When CaLi3 (Pm-3m) is calculated with PET-OMAD-S (machine-learned potential) (remark: doubtful: the cell and its end members may not have kept one structure), the energy of mixing from Ca and Li in the Fm-3m structure is 56.90 meV/atom.

When CaLi (P4/mmm) is calculated with DFT (PBE) (remark: doubtful: the cell and its end members may not have kept one structure), the energy of mixing from Ca and Li in the Fm-3m structure is 11.61 meV/atom.